27H-SiC: calculated and measured properties

Lattice constant c: calculated: HSE06 67.86 Å | expt.: 67.996 Å (27H)
Lattice constant a: calculated: HSE06 3.073 Å | expt.: 3.079 Å (27H)